## α-cristobalite SiO2(101) slab bearing 4.9 single silanols (≡Si-OH) per square nanometer of surface, band of the C-C stretch of CH bonded to two C and Ru (mixed with the bend of CH bonded to two C and Ru; the higher in wavenumber of 2 such; 2 modes per cell) at the reacting site before the step O-Ru(C5H5)* + H2O → O-Ru(OH)* + CpH (earlier: RuCp2 binds at O-H and loses Cp as CpH), A_cell = 1.6 nm²
r²SCAN+rVV10 results
d_avg of the bonds involved in the stretching mode: 1.436 Å
Cartesian harmonic force constant k coupling the two atoms along their bond: 27.5 eV/Å²
contribution of the assigned motion to the band: 80 %